Calculated properties

Crystal; Symmetry; Case; Functional; Result
Cd2Hg2SeTe3; Pmm2; substitutional As on the Te site (AsTe) (site 1 of 2), sublattice concentration 1/12; PET-OMat-S+D3(BJ) (machine-learned potential); substitution energy 0.9 eV
Ti5In3; Cmmm; Ga substituting for In (next to 4 In and 8 Ti), 1 in 12; WC; near-Fermi-level density of states (DOS, window half-width ≈ 0.4 eV) 1.231 states/eV per atom